Simulation summary

Q: What does r²SCAN linear response give for BaYCuFeO5 [I4/mmm]?
A: The linear-response magnon bandwidth W is 320 meV, the Weiss temperature from linear-response exchange parameters is -110 K, the spin-wave velocity (linear response) is 23.5 km s⁻¹ and the mean-field Néel temperature T_N from linear-response theory is 606 K.

Q: What does r²SCAN linear response give for Ac₂Cu₂O₅ [Pbam, orthorhombic]?
A: The linear-response magnon bandwidth W is 377 meV, the Weiss temperature from linear-response exchange parameters is -251 K, the spin-wave velocity (linear response) is 176.3 km s⁻¹ and the mean-field Néel temperature T_N from linear-response theory is 429 K.

Q: What does r²SCAN linear response give for Sr₂CrTcO₆ [R3̄, rhombohedral]?
A: The linear-response magnon bandwidth W is 195 meV, the Weiss temperature from linear-response exchange parameters is 684 K and the mean-field T_C from linear-response exchange parameters is 684 K.

Q: What does r²SCAN+U linear response give for AgNi₄O₅ [C2/m, monoclinic] (transition: Néel) (remark: above the gap, and may be far too high)?
A: The linear-response magnon bandwidth W is 399 meV.

Task: estimate the r²SCAN linear response result for BaCuO₂ [Cmcm, orthorhombic].
Answer: linear-response magnon bandwidth W 459 meV, Weiss temperature from linear-response exchange parameters -354 K and mean-field Néel temperature T_N from linear-response theory 450 K